With rVV10, we obtain for Ga4Au3NiCa2 (P-4m2) an electronic DOS in a window of about ±0.2 eV centered on the Fermi energy of 0.466 states/eV per atom.
With DFT-PBEsol, we obtain for Sr2Mn2OSe2F2 (I4/mmm) (no spin) an electronic DOS in a window of about ±0.2 eV centered on the Fermi energy of 0.850 states/eV per atom and an energy difference ΔE with respect to the ferromagnetically initialised state of 663.4 meV per Mn atom.